DFT results

- a Si dangling bond (backed by two O and one Si) near the interface of SiO2 on Si(001) (model 2), 0.9 Å into the amorphous SiO2 from interface 1, total charge 0, reaction: Si-H + HF → Si-F + H2: HISS (remark: one path at one site in one model; not checked against measurements) transition-state energy relative to the isolated neutral passivated site and gas-phase HF 1.47 eV, final-state energy relative to the isolated neutral passivated site and gas-phase HF -1.31 eV, E(separated products) − E(separated reactants) -1.32 eV
- an Al dangling bond (backed by three N) near the interface of Si3N4 on the polar faces of Al0.25Ga0.75N, 0.7 Å into the Al0.25Ga0.75N from interface 1, the metal face, (0001), of Al0.25Ga0.75N against Si3N4, total charge 0, reaction: among the atoms of Al-H + HF, a step that breaks Al-H and N-H and forms H-H: DFT-r2SCAN (remark: one path at one site in one model; a more direct path may be much lower; not checked against measurements) transition-state energy relative to the isolated neutral passivated site and gas-phase HF -0.66 eV